When a C atom (bonded to 2 N, and to Si of the surface) of intact adsorbed 1,3-dimethylimidazol-2-ylidene on amorphous SiO2 with a surface OH density of 4.1 nm⁻² (adsorbate coverage of 0.69 per nm²) is calculated with r²SCAN ΔSCF on r²SCAN+rVV10 geometries (remark: its lab check passed, but had no case like this; one small patch, and a learned potential made the glass; the surface is metastable, as it has a lower form; at best metastable, as a reacted form is lower), the C 1s core ionization energy (relative to the vacuum level of the surface with no adsorbate, calibrated using one experimental peak) is 292.12 eV.
We ran r²SCAN ΔSCF on r²SCAN+rVV10 geometries on a C atom (in CH3; bonded to 3 H, and to Al of the surface) of reacted InMe3 (split into C2H6In (on F) and CH3 (on Al)) on non-crystalline Al2O3 carrying 7.2 fluorine atoms per nm² of surface (adsorbate coverage of 0.90 per nm²) (remark: its lab check passed, but had no case like this; one small patch, and a learned potential made the glass; the surface is metastable, as it has a lower form; other products may be lower) and found that its C 1s core ionization energy (relative to the vacuum level of the surface with no adsorbate, calibrated using one experimental peak) is 290.33 eV.
When a C atom (in C2H6Al; bonded to 3 H and Al, and to Ru of the surface) of the adsorbed product of the step AlMe3 → AlMe2* + Me* on bare Ru(0001) (coverage 0.99 per nm²) is calculated with r²SCAN ΔSCF on r²SCAN+rVV10 geometries (remark: its lab check passed, but had no case like this; the product may have lower forms), the C 1s core-level binding energy (CLBE, Fermi-level reference, aligned to one measured peak) is 283.57 eV.